Relaxed structures from a DFT study of interstitial H near the interface of pseudomorphic Al0.5Ga0.5N on GaN(0001)

They can include metastable forms and reference structures, such as a clean host or a free molecule. Learned potentials proposed many of the starting structures, and made any amorphous part.

A periodic cell (Al80Ga240HN320, charge -1), relaxed in HSE06:
641
Lattice="12.7344 11.0283 0 -12.7344 11.0283 0 0 0 25.6158" pbc="T T T"
N 0 1.839 0.724
N -4.779 4.594 0.681
N -1.592 4.597 0.725
N 1.588 4.595 0.679
N 4.777 4.597 0.722
N -6.37 7.35 0.681
N -3.183 7.353 0.725
N -0.004 7.352 0.681
N 3.184 7.355 0.724
N 6.365 7.352 0.68
N -11.142 10.11 0.724
N -7.962 10.107 0.679
N -4.774 10.11 0.724
N -1.594 10.108 0.681
N 1.593 10.111 0.726
N 4.773 10.109 0.681
N 7.96 10.111 0.726
N 11.139 10.108 0.681
N -9.554 12.865 0.677
N -6.366 12.868 0.722
N -3.185 12.865 0.679
N 0.002 12.868 0.726
N 3.181 12.865 0.682
N 6.368 12.868 0.727
N 9.547 12.865 0.681
N -4.778 15.623 0.679
N -1.59 15.625 0.725
N 1.589 15.622 0.681
N 4.777 15.624 0.726
N -3.182 18.382 0.725
N -0.003 18.379 0.681
N 3.185 18.381 0.725
Ga -3.19 3.673 1.334
Ga 0.004 3.679 1.345
Ga 3.178 3.674 1.329
Ga -4.781 6.43 1.333
Ga -1.588 6.436 1.347
Ga 1.586 6.431 1.331
Ga 4.779 6.436 1.344
Ga -9.547 9.193 1.345
Ga -6.373 9.187 1.331
Ga -3.179 9.193 1.346
Ga -0.006 9.188 1.334
Ga 3.188 9.194 1.347
Ga 6.362 9.188 1.333
Ga 9.555 9.194 1.348
Ga -7.965 11.945 1.329
Ga -1.597 11.945 1.333
Ga 4.77 11.945 1.335
Ga 11.137 11.944 1.333
Ga -11.138 11.95 1.344
Ga -4.771 11.95 1.344
Ga 1.596 11.95 1.348
Ga 7.963 11.95 1.348
Ga -6.363 14.708 1.343
Ga -3.189 14.702 1.332
Ga 0.004 14.707 1.348
Ga 3.178 14.701 1.335
Ga 6.371 14.707 1.348
Ga -4.781 17.459 1.332
Ga -1.587 17.465 1.347
Ga 1.586 17.458 1.334
Ga 4.78 17.464 1.347
Ga -0.006 20.216 1.333
N -3.187 3.675 3.294
N 0 3.678 3.3
N 3.18 3.676 3.289
N -4.778 6.431 3.294
N -1.591 6.435 3.301
N 1.588 6.433 3.292
N 4.777 6.436 3.298
N -9.55 9.19 3.3
N -6.369 9.188 3.291
N -3.182 9.191 3.301
N -0.003 9.19 3.294
N 3.185 9.193 3.302
N 6.365 9.191 3.294
N 9.552 9.192 3.303
N -11.142 11.948 3.298
N -7.962 11.946 3.289
N -4.774 11.948 3.298
N -1.594 11.946 3.293
N 1.593 11.949 3.303
N 4.773 11.947 3.296
N 7.96 11.949 3.304
N 11.139 11.946 3.293
N -6.366 14.706 3.297
N -3.185 14.704 3.292
N 0.002 14.705 3.303
N 3.181 14.703 3.295
N 6.368 14.705 3.303
N -4.777 17.462 3.292
N -1.59 17.463 3.302
N 1.589 17.46 3.294
N 4.776 17.462 3.302
N -0.003 20.217 3.293
Ga -0.002 1.838 3.928
Ga -4.775 4.596 3.935
Ga -1.594 4.595 3.93
Ga 1.591 4.596 3.931
Ga 4.774 4.595 3.926
Ga -6.367 7.352 3.933
Ga -3.186 7.352 3.931
Ga 0 7.353 3.933
Ga 3.182 7.352 3.928
Ga 6.367 7.353 3.932
Ga -11.145 10.109 3.928
Ga -7.959 10.11 3.93
Ga -4.777 10.109 3.928
Ga -1.592 10.11 3.934
Ga 1.59 10.109 3.932
Ga 4.776 10.11 3.935
Ga 7.957 10.109 3.932
Ga 11.143 10.11 3.935
Ga -9.551 12.867 3.929
Ga -6.369 12.866 3.926
Ga -3.183 12.867 3.931
Ga -0.002 12.866 3.932
Ga 3.184 12.867 3.936
Ga 6.366 12.866 3.933
Ga 9.551 12.867 3.935
Ga -4.775 15.625 3.931
Ga -1.593 15.623 3.93
Ga 1.592 15.624 3.935
Ga 4.774 15.623 3.932
Ga -3.185 18.38 3.93
Ga 0 18.382 3.935
Ga 3.182 18.38 3.93
N -0.002 1.837 5.885
N -4.776 4.594 5.891
N -1.595 4.596 5.887
N 1.589 4.597 5.886
N 4.774 4.596 5.881
N -6.368 7.35 5.889
N -3.186 7.352 5.889
N -0.002 7.354 5.889
N 3.182 7.354 5.885
N 6.367 7.354 5.887
N -11.145 10.109 5.884
N -7.96 10.107 5.886
N -4.776 10.109 5.884
N -1.593 10.11 5.891
N 1.59 10.109 5.89
N 4.775 10.109 5.892
N 7.958 10.109 5.891
N 11.143 10.11 5.892
N -9.552 12.866 5.883
N -6.368 12.866 5.881
N -3.183 12.866 5.886
N -0.001 12.866 5.89
N 3.183 12.866 5.893
N 6.366 12.865 5.891
N 9.551 12.866 5.892
N -4.774 15.625 5.886
N -1.591 15.624 5.888
N 1.592 15.623 5.892
N 4.774 15.622 5.89
N -3.183 18.382 5.888
N 0 18.381 5.891
N 3.182 18.378 5.887
Ga -3.184 3.676 6.527
Ga -0.003 3.675 6.522
Ga 3.183 3.677 6.518
Ga -4.776 6.433 6.526
Ga -1.594 6.433 6.525
Ga 1.591 6.436 6.521
Ga 4.774 6.434 6.521
Ga -9.554 9.19 6.521
Ga -6.366 9.19 6.521
Ga -3.186 9.191 6.526
Ga -0.002 9.191 6.526
Ga 3.182 9.189 6.527
Ga 6.367 9.19 6.528
Ga 9.551 9.191 6.527
Ga -11.144 11.947 6.521
Ga -7.959 11.947 6.518
Ga -4.776 11.947 6.521
Ga -1.594 11.948 6.527
Ga 1.59 11.946 6.527
Ga 4.775 11.946 6.528
Ga 7.959 11.946 6.528
Ga 11.144 11.948 6.528
Ga -6.368 14.705 6.518
Ga -3.183 14.704 6.522
Ga -0.002 14.704 6.526
Ga 3.183 14.704 6.527
Ga 6.366 14.704 6.527
Ga -4.776 17.464 6.522
Ga -1.593 17.462 6.526
Ga 1.591 17.462 6.526
Ga 4.774 17.461 6.525
Ga 0.001 20.22 6.528
N -3.186 3.675 8.482
N -0.006 3.674 8.476
N 3.18 3.679 8.469
N -4.776 6.431 8.481
N -1.595 6.434 8.483
N 1.59 6.44 8.474
N 4.774 6.436 8.476
N -9.557 9.187 8.476
N -6.364 9.187 8.473
N -3.186 9.191 8.484
N -0.003 9.192 8.482
N 3.182 9.19 8.485
N 6.367 9.19 8.483
N 9.552 9.192 8.485
N -11.145 11.947 8.476
N -7.959 11.944 8.469
N -4.775 11.946 8.475
N -1.594 11.948 8.482
N 1.59 11.946 8.486
N 4.775 11.946 8.484
N 7.959 11.946 8.486
N 11.144 11.948 8.484
N -6.366 14.706 8.471
N -3.18 14.703 8.475
N -0.001 14.703 8.484
N 3.183 14.703 8.483
N 6.365 14.703 8.485
N -4.775 17.467 8.475
N -1.592 17.462 8.484
N 1.59 17.46 8.482
N 4.774 17.46 8.483
N 0.001 20.22 8.483
Ga 0.004 1.838 9.125
Ga -4.775 4.595 9.118
Ga -1.594 4.594 9.12
Ga 1.586 4.6 9.103
Ga 4.773 4.595 9.111
Ga 3.183 7.348 9.123
Ga 6.365 7.349 9.121
Ga -6.367 7.353 9.116
Ga -3.187 7.353 9.121
Ga -0.001 7.354 9.117
Ga -11.142 10.114 9.125
Ga -7.959 10.104 9.103
Ga -4.78 10.112 9.123
Ga -1.594 10.111 9.119
Ga 1.589 10.107 9.122
Ga 4.775 10.107 9.12
Ga 7.957 10.107 9.122
Ga 11.145 10.111 9.12
Ga -9.55 12.868 9.108
Ga -6.369 12.866 9.111
Ga -3.188 12.867 9.121
Ga -0.004 12.865 9.122
Ga 3.183 12.865 9.119
Ga 6.366 12.864 9.122
Ga 9.554 12.866 9.12
Ga -4.772 15.627 9.105
Ga -1.594 15.623 9.12
Ga 1.591 15.623 9.118
Ga 4.773 15.622 9.12
Ga -3.185 18.381 9.12
Ga 0.001 18.383 9.119
Ga 3.181 18.38 9.119
N 1.574 4.608 11.045
N -7.958 10.09 11.045
N -4.76 15.634 11.049
N 0.006 1.837 11.083
N -4.776 4.593 11.073
N -1.601 4.596 11.077
N 4.771 4.594 11.057
N -6.366 7.348 11.071
N 3.182 7.346 11.081
N 6.365 7.349 11.076
N -3.191 7.353 11.079
N -0.004 7.358 11.071
N -11.141 10.117 11.083
N -4.783 10.113 11.08
N -1.595 10.113 11.074
N 1.588 10.106 11.081
N 4.776 10.107 11.075
N 7.956 10.105 11.081
N 11.148 10.113 11.075
N -9.545 12.871 11.05
N -6.372 12.866 11.057
N -3.189 12.869 11.075
N -0.006 12.863 11.081
N 3.184 12.865 11.075
N 6.364 12.862 11.081
N 9.555 12.865 11.076
N -1.591 15.624 11.078
N 1.594 15.622 11.074
N 4.771 15.619 11.079
N -3.184 18.383 11.078
N 0.004 18.385 11.075
N 3.179 18.374 11.077
Ga -3.187 3.674 11.719
Ga 0.001 3.681 11.707
Ga 3.165 3.685 11.693
Ga -4.78 6.43 11.718
Ga -1.594 6.436 11.707
Ga 1.585 6.432 11.717
Ga 4.776 6.416 11.729
Ga -9.547 9.191 11.706
Ga -6.373 9.187 11.717
Ga -3.19 9.196 11.71
Ga -0.008 9.191 11.719
Ga 3.184 9.184 11.711
Ga 6.363 9.181 11.722
Ga 9.556 9.193 11.709
Ga -7.962 11.929 11.693
Ga -1.604 11.949 11.721
Ga 1.59 11.946 11.709
Ga 4.772 11.941 11.719
Ga 7.963 11.946 11.709
Ga 11.15 11.949 11.723
Ga -11.118 11.963 11.735
Ga -4.792 11.958 11.729
Ga -6.358 14.712 11.685
Ga -3.189 14.706 11.717
Ga 0 14.705 11.708
Ga 3.18 14.701 11.719
Ga 6.368 14.703 11.708
Ga -4.777 17.459 11.718
Ga -1.589 17.465 11.708
Ga 1.589 17.459 11.719
Ga 4.776 17.461 11.707
Ga 0.005 20.224 11.723
N 3.07 3.713 13.612
N -7.985 11.832 13.612
N -6.271 14.762 13.6
N -3.221 3.656 13.686
N 0.007 3.701 13.66
N -4.806 6.408 13.685
N 1.544 6.435 13.683
N 4.805 6.422 13.677
N -1.57 6.455 13.662
N -9.526 9.186 13.66
N -6.391 9.151 13.682
N -3.162 9.213 13.664
N -0.038 9.181 13.686
N 3.213 9.203 13.665
N 6.336 9.168 13.688
N 9.588 9.215 13.663
N -1.631 11.934 13.688
N 4.745 11.926 13.687
N 11.124 11.935 13.689
N -11.063 11.994 13.685
N -4.773 11.982 13.676
N 1.62 11.963 13.663
N 7.992 11.963 13.663
N -3.197 14.693 13.684
N 0.034 14.72 13.662
N 3.153 14.683 13.686
N 6.396 14.718 13.662
N 1.559 17.437 13.686
N -4.793 17.459 13.685
N -1.555 17.484 13.662
N 4.805 17.471 13.662
N -0.02 20.21 13.689
Ga 0.036 1.844 14.281
Ga 4.769 4.481 14.309
Al -4.779 4.59 14.267
Ga -1.599 4.598 14.28
Al 1.568 4.61 14.253
Al -6.367 7.344 14.267
Ga 3.195 7.333 14.279
Al 6.356 7.334 14.268
Ga -3.188 7.359 14.279
Al -0.009 7.36 14.267
Ga -11.12 10.139 14.281
Al -7.96 10.084 14.253
Ga -4.788 10.131 14.279
Al -1.602 10.114 14.268
Ga 1.593 10.106 14.279
Al 4.773 10.102 14.267
Ga 7.961 10.106 14.28
Al 11.15 10.115 14.268
Al -9.416 12.946 14.313
Ga -6.471 12.921 14.309
Al -3.207 12.869 14.268
Ga -0.004 12.866 14.279
Al 3.181 12.862 14.267
Ga 6.371 12.863 14.28
Al 9.556 12.864 14.266
Al -4.764 15.632 14.255
Ga -1.584 15.627 14.28
Al 1.59 15.62 14.267
Ga 4.777 15.621 14.28
Ga -3.177 18.388 14.28
Al 0.004 18.387 14.266
Ga 3.182 18.375 14.281
H -7.989 13.769 14.913
N 0.018 1.854 16.245
N -4.81 4.575 16.165
N -1.567 4.612 16.241
N 1.556 4.578 16.16
N -6.401 7.329 16.166
N -0.037 7.336 16.166
N 6.336 7.342 16.169
N -3.157 7.366 16.24
N 3.206 7.378 16.243
N -11.12 10.118 16.245
N -7.993 10.088 16.16
N -4.744 10.118 16.243
N -1.626 10.091 16.166
N 1.618 10.129 16.239
N 4.742 10.092 16.166
N 7.988 10.128 16.24
N 11.109 10.09 16.166
N -9.625 12.824 16.228
N -3.209 12.846 16.169
N 3.151 12.847 16.164
N 9.514 12.848 16.164
N 0.03 12.884 16.239
N 6.394 12.882 16.239
N -4.809 15.605 16.161
N -1.563 15.64 16.241
N 1.559 15.603 16.165
N 4.803 15.638 16.24
N -3.154 18.398 16.241
N -0.033 18.359 16.164
N 3.211 18.393 16.242
N 4.802 4.653 16.291
N -6.305 12.862 16.291
Ga -3.193 3.67 16.806
Al 0.007 3.679 16.8
Ga 3.182 3.666 16.809
Ga -4.786 6.427 16.806
Al -1.588 6.436 16.802
Ga 1.583 6.425 16.803
Al 4.778 6.453 16.813
Al -9.546 9.196 16.801
Ga -6.379 9.188 16.803
Al -3.18 9.19 16.802
Ga -0.011 9.185 16.806
Al 3.185 9.195 16.801
Ga 6.359 9.187 16.806
Al 9.556 9.193 16.802
Al -11.157 11.94 16.819
Al -4.759 11.941 16.813
Ga -1.6 11.943 16.806
Ga 4.765 11.941 16.806
Ga 11.13 11.943 16.805
Ga -7.97 11.953 16.808
Al 1.595 11.951 16.802
Al 7.963 11.951 16.802
Al -6.372 14.703 16.805
Ga -3.198 14.698 16.804
Al 0.003 14.707 16.802
Ga 3.173 14.698 16.806
Al 6.371 14.706 16.802
Ga -4.789 17.454 16.804
Al -1.588 17.464 16.802
Ga 1.582 17.456 16.806
Al 4.78 17.464 16.802
Ga -0.01 20.21 16.805
N 0.031 3.696 18.7
N -1.559 6.453 18.699
N 4.808 6.468 18.714
N -9.518 9.208 18.7
N -3.148 9.207 18.699
N 3.215 9.215 18.699
N 9.583 9.21 18.699
N -11.124 11.958 18.718
N -4.73 11.959 18.714
N 1.626 11.969 18.698
N 7.991 11.968 18.698
N -6.331 14.726 18.708
N 0.034 14.724 18.699
N 6.4 14.724 18.699
N -1.559 17.48 18.699
N 4.809 17.479 18.699
N -3.218 3.658 18.768
N 3.147 3.66 18.779
N -4.808 6.413 18.768
N 1.558 6.417 18.768
N -6.399 9.169 18.768
N -0.032 9.173 18.768
N 6.336 9.177 18.769
N -7.991 11.925 18.779
N -1.62 11.929 18.769
N 4.743 11.931 18.768
N 11.105 11.928 18.769
N -3.215 14.686 18.769
N 3.151 14.686 18.768
N -4.808 17.445 18.769
N 1.559 17.442 18.768
N -0.036 20.196 18.769
Ga 0.002 1.843 19.339
Al -4.782 4.592 19.334
Ga -1.584 4.599 19.334
Al 1.585 4.592 19.335
Ga 4.782 4.605 19.328
Al -6.374 7.349 19.333
Al -0.006 7.349 19.333
Ga -3.176 7.356 19.334
Ga 3.188 7.361 19.337
Al 6.362 7.353 19.338
Ga -11.138 10.109 19.339
Al -7.965 10.106 19.334
Ga -4.767 10.11 19.337
Al -1.598 10.106 19.334
Ga 1.599 10.116 19.334
Al 4.769 10.107 19.334
Ga 7.967 10.116 19.335
Al 11.135 10.106 19.334
Al -9.561 12.861 19.328
Ga -6.357 12.868 19.328
Al -3.186 12.863 19.338
Ga 0.008 12.871 19.335
Al 3.177 12.863 19.334
Ga 6.374 12.871 19.335
Al 9.543 12.863 19.335
Al -4.782 15.62 19.334
Ga -1.586 15.627 19.334
Al 1.585 15.62 19.334
Ga 4.783 15.628 19.335
Ga -3.177 18.385 19.333
Al -0.008 18.376 19.334
Ga 3.191 18.385 19.334
N -4.812 4.574 21.229
N 1.553 4.577 21.231
N -6.403 7.33 21.228
N -0.037 7.333 21.228
N 6.334 7.335 21.232
N -7.995 10.085 21.231
N -1.628 10.089 21.229
N 4.739 10.091 21.229
N 11.106 10.089 21.229
N -9.588 12.845 21.229
N -3.216 12.847 21.232
N 3.148 12.847 21.229
N 9.513 12.847 21.229
N -4.809 15.605 21.23
N 1.557 15.603 21.229
N -0.036 18.359 21.229
N 0.025 1.857 21.303
N -1.564 4.613 21.298
N 4.805 4.615 21.298
N -3.154 7.369 21.298
N 3.211 7.373 21.301
N -11.114 10.123 21.303
N -4.745 10.124 21.301
N 1.621 10.129 21.298
N 7.989 10.129 21.299
N -6.336 12.883 21.298
N 0.031 12.884 21.299
N 6.396 12.884 21.298
N -1.561 15.641 21.298
N 4.805 15.64 21.298
N -3.153 18.399 21.298
N 3.213 18.396 21.298
Ga -3.195 3.671 21.864
Al 0.003 3.68 21.866
Ga 3.173 3.671 21.858
Ga -4.786 6.427 21.863
Al -1.588 6.436 21.865
Ga 1.58 6.428 21.864
Al 4.779 6.437 21.863
Al -9.546 9.192 21.866
Ga -6.378 9.184 21.864
Al -3.179 9.193 21.866
Ga -0.011 9.185 21.863
Al 3.187 9.195 21.866
Ga 6.357 9.186 21.865
Al 9.555 9.194 21.865
Al -11.139 11.95 21.863
Ga -7.97 11.942 21.858
Ga -1.601 11.942 21.864
Ga 4.764 11.942 21.864
Ga 11.13 11.942 21.865
Al -4.771 11.95 21.863
Al 1.596 11.951 21.866
Al 7.963 11.951 21.866
Al -6.363 14.707 21.86
Ga -3.194 14.699 21.864
Al 0.004 14.708 21.866
Ga 3.173 14.699 21.864
Al 6.371 14.707 21.866
Ga -4.785 17.456 21.864
Al -1.587 17.464 21.865
Ga 1.581 17.455 21.864
Al 4.78 17.464 21.865
Ga -0.012 20.212 21.865
N -3.219 3.657 23.824
N 0.033 3.697 23.762
N 3.148 3.657 23.821
N -4.81 6.413 23.824
N 1.557 6.415 23.824
N -1.557 6.454 23.761
N 4.81 6.456 23.76
N -9.516 9.209 23.762
N -6.401 9.169 23.824
N -3.148 9.21 23.762
N -0.034 9.171 23.824
N 3.218 9.213 23.762
N 6.333 9.173 23.825
N 9.585 9.211 23.762
N -7.994 11.927 23.821
N -1.625 11.928 23.824
N 4.741 11.929 23.824
N 11.106 11.927 23.825
N -11.109 11.967 23.761
N -4.74 11.967 23.76
N 1.627 11.969 23.762
N 7.993 11.968 23.762
N -6.332 14.725 23.759
N -3.217 14.685 23.824
N 0.035 14.725 23.762
N 3.149 14.685 23.824
N 6.402 14.725 23.762
N -4.809 17.443 23.824
N 1.557 17.441 23.824
N -1.557 17.482 23.761
N 4.81 17.481 23.762
N -0.036 20.198 23.825
Ga 0.004 1.841 24.387
Al -4.78 4.593 24.398
Ga -1.588 4.599 24.389
Al 1.588 4.593 24.395
Ga 4.78 4.599 24.384
Al -6.371 7.35 24.397
Ga -3.179 7.355 24.388
Al -0.004 7.351 24.397
Ga 3.188 7.356 24.387
Al 6.363 7.351 24.396
Ga -11.138 10.112 24.387
Al -7.963 10.108 24.395
Ga -4.771 10.112 24.387
Al -1.596 10.107 24.398
Ga 1.596 10.113 24.389
Al 4.771 10.108 24.398
Ga 7.964 10.113 24.389
Al 11.138 10.107 24.398
Al -9.555 12.865 24.393
Ga -6.363 12.87 24.384
Al -3.187 12.864 24.396
Ga 0.005 12.87 24.389
Al 3.179 12.865 24.398
Ga 6.372 12.87 24.39
Al 9.546 12.865 24.398
Al -4.78 15.622 24.395
Ga -1.587 15.627 24.389
Al 1.588 15.621 24.398
Ga 4.78 15.626 24.389
Ga -3.179 18.384 24.389
Al -0.004 18.378 24.398
Ga 3.188 18.383 24.389
